Calculated properties

## S-substituted Si3Ge (P-4m2, 2.08% of Si atoms replaced, dopant density 7.5×10²⁰ cm⁻³), ordered alloy, periodic array of neutral dopants, site beside 2 Si and 2 Ge, at the undoped r2SCAN lattice, a competing form, moved to the site beside 4 Si, site symmetry -42m
DFT (r2SCAN) results
remark: not checked against measurements
energy relative to the favoured configuration with site symmetry mm2: 0.28 eV
average bond length around S: 2.463 Å
distance of S from the ideal lattice position: 0.00 Å

## otherwise clean GaN(10-10) slab with a single Si atom in the nearest like top site that has no bond to the site, reaction CH3* + H* → CH4(g) (recombinative desorption) at two bonded surface atoms (Ga-CH3 and N-H), surface cell area 1.32 nm²
ωB97M-V//r²SCAN+rVV10 results
remark: not checked against measurements
ΔE_rxn (separated products): 1.75 eV
reaction energy to the adsorbed products, before desorption: 1.46 eV
desorption energy of the volatile product: 0.30 eV

## bare RuAl(110), surface Al atom (bonded to 6 Ru and 4 Al, and to 2 C and Co of the adsorbate; 0.2 Å below the adsorbate-free surface's top heavy atom) beside intact adsorbed dicobalt hexacarbonyl tert-butylacetylene, coverage 1.00 per nm²
RPBE ΔSCF on r²SCAN+rVV10 geometries results
remark: its lab check passed, but had no case like this; partly dissociated, with a bond stretched by over 18%; its calibration, in a metal, may not carry over; at best metastable, as a reacted form is lower
BE(Al 2p3/2) relative to the Fermi edge with single-line experimental calibration: 72.31 eV

## single adatom of Mo on Al(111) with one quarter of its top-layer sites taken by In
DFT-PBEsol results
remark: the same calculation in r2SCAN+rVV10 missed its lab check on metal adatoms; a lower site may have been missed; the adatom is metastable, as it's lower once it enters or rearranges the surface; functionals disagree on its spin; the added element's arrangement is assumed
adatom adsorption energy E_ads (gas-phase atom as zero, negative if bound): -4.610 eV

## AlN, magnesium–hydrogen defect pair (Mg_Al–H_i), Cs-symmetric defect, net charge 0
RPBE at r²SCAN's lattice results
d(H–N) at the defect: 1.040 Å
H···A distance (A = nearest acceptor faced by the defect H, here N): 2.168 Å

## Al2O3/GaN(0001) interface, Ga atom (bonded to 1 O at 1.91 Å and 3 N at 1.95 to 1.97 Å; 5.2 Å from the defect's centre; 0.8 Å into the GaN from the interface at the Ga face (0001) of GaN) at a Ga vacancy (charge +3; 6.1 Å into the GaN from the interface at the Ga face (0001) of GaN) in a stack
HSE06 ΔSCF results
remark: atoms' shifts narrowly missed their lab check; one small model of the interface; the glass has partly ordered; atoms move off their sites
XPS binding-energy shift of Ga 2p from the same atom's defect-free value: 0.94 eV

## glassy AlOF, ligand transfer F* + B(CH3)3 → CH3* + BF(CH3)2, which hands CH3 to a top Al atom (originally bonded to 4 F and 2 O), surface unit cell of 1.39 nm²
ωB97M-V//r²SCAN+rVV10 results
remark: not checked against measurements; includes a rearrangement after desorption; one site of one small amorphous model; the starting site has a lower form
energy to desorb the gaseous product: -0.19 eV

## monolayer HfSSe on monolayer HfS2, S-Hf-Se from the bottom, in AbC AbC stacking, site order bottom to top, uppercase = anion, coherently strained layers
HSE06 on r²SCAN+rVV10 geometries results
remark: not checked against measurements
Γ-point valence band edge referenced to the upper vacuum level: -6.286 eV
wavefunction weight on layer 1 from the bottom at the valence band edge E_v: 0.00 %
wavefunction weight on layer 2 from the bottom at the valence band edge E_v: 100 %
conduction band minimum at M relative to the top vacuum level: -4.934 eV
CBM weight on layer 1 from the bottom: 80 %
CBM weight on layer 2 from the bottom: 20 %

## Cu adatom on pseudomorphic 2 ML Co/Rh(111)
DFT-PBEsol results
remark: the added element's arrangement is assumed
E(hcp) − E(fcc): -0.029 eV

## monoclinic HfO2 [P21/c], F on O's site next to In on Hf's site, in its lowest form at each charge
hybrid DFT (HSE06) results
remark: not checked against measurements
change in defect formation energy at -1.5% volumetric strain under hydrostatic deformation, charge state 0: 57 meV
change in defect formation energy at +1.5% volumetric strain under hydrostatic deformation, charge state 0: -60 meV
ΔE_form (-2% biaxial strain, (001) plane, q = 0): 79 meV
ΔE_form (+2% biaxial strain, (001) plane, q = 0): -107 meV
ΔE^f (q = 0, σ ∥ [100], ε = -1%): 21 meV
ΔE^f (q = 0, σ ∥ [100], ε = +1%): -24 meV

## hexagonal La2O3 [P-3m1], nitrogen–strontium defect pair (N_O–Sr_La), charge +3, at a 4-fold site of O, C1 but nearly Cs symmetry, local vibrational mode: the highest of 3
DFT (r2SCAN) results
fraction of the mode's kinetic energy localized on the defect's N atom: 0.58
fraction of the mode's kinetic energy on one O atom 1.36 Å from the defect N atom: 0.26
fraction of the mode's kinetic energy on one O atom 1.37 Å from the defect N atom: 0.15
polar angle θ of the displacement relative to c (defect N): 22 deg

## theta-Al2O3 [C2/m], gallium–magnesium defect pair (Ga_Al–Mg_Al), charge +1, spin 1, on the Al site with 4 O at a mean 1.77 Å and the Al site with 6 O at a mean 1.93 Å, about C1 symmetry, nucleus: Mg with 6 O at 1.94 to 2.12 Å, part of the defect, 2.12 Å from the atom with the most spin
DD-PBE0 on HSE06 geometries results
C_Q(²⁵Mg): -10.3 MHz
integrated spin magnetization in the atom's Voronoi volume: -0.007 electrons

## freestanding (101)-oriented tetragonal Hf0.5Zr0.5O2 (P42/nmc) thin film with a thickness of 6 cation layers, indexed on a 3.6 × 3.6 × 5.2 Å cell, Hf and Zr in alternate planes, with 2 H2O taken up on each face, doped with 1 Sr for Hf and 1 O vacancy per 45 Å² cell, dopants in the outermost cation layer at the face with the higher vacuum level before doping
one-shot HSE06 on r²SCAN+rVV10 orbitals and geometries results
remark: not checked against measurements; sensitive to the arrangement of H; the k-mesh can miss a band edge
ionization potential, face with the higher vacuum level before doping: 6.32 eV
E_vac − E_VBM at the face with the lower vacuum level before doping: 7.70 eV
E_A at the face with the higher vacuum level prior to doping: 0.85 eV
EA, face with the lower undoped vacuum level: 2.23 eV
calculated VBM–CBM gap (counting any surface states): 5.5 eV

## low-cristobalite SiO2(101) with 4.9 single silanol groups per square nanometre, reaction O-H* + VCl4 → O-VCl3* + HCl (first ligand exchange), surface cell area 1.63 nm²
transition-state theory on HSE06-D3(BJ)//r²SCAN+rVV10 results
remark: r2SCAN+rVV10 missed its lab check on barriers
lg(r/s⁻¹) per free surface site, gas → TS, 1 Torr, 100 °C: 1.7
lg(r/s⁻¹) per free surface site, gas → TS, 1 Torr, 200 °C: 1.3
lg(r/s⁻¹) per free surface site, gas → TS, 1 Torr, 300 °C: 1.1
lg(r/s⁻¹) per free surface site, gas → TS, 1 Torr, 400 °C: 0.9
log10(k/s⁻¹) from the adsorbed state at 100 °C: 5.4
log10(k/s⁻¹) from the adsorbed state at 200 °C: 6.9

## the aqueous conversion of [Zr(C8H4O4)(OH)2(H2O)3] (capped octahedral, singlet, ligand bound by 2 carboxyl O) to [Zr(C8H4O4)(OH)2(H2O)2] (octahedral, singlet, ligand bound by 2 carboxyl O), balanced by liquid water; ligand, in any protonation state: phthalate
PBE0-D3(BJ)/SMD//B3LYP-D4 with no outer waters results
remark: not checked against measurements
standard Gibbs energy difference (products − reactants) at 25 °C: -11.7 kJ mol⁻¹

## the reaction Si2H6* → SiH3SiH2* + H* on Si-terminated NiSi2(111) precovered with 7.8 CO per nm², 1.15 nm² cell
harmonic transition-state theory on optB88-vdW//rev-vdW-DF2 results
remark: the same calculation in rev-vdW-DF2 missed its lab check on clean surfaces' barriers; the surface itself rearranges; the layer rearranges into a lower form than its reference; the layer has a lower arrangement that the search missed; counts from the reactant's rearranged layer; the top may be too high, as its layer is in a higher form than the reactant's; the layer is metastable; only an estimate, as no saddle converged
log10(k_f/s⁻¹) at 200 °C: 6.4
log10(k_f/s⁻¹) at 300 °C: 7.3
log10(k_f/s⁻¹) at 400 °C: 8.0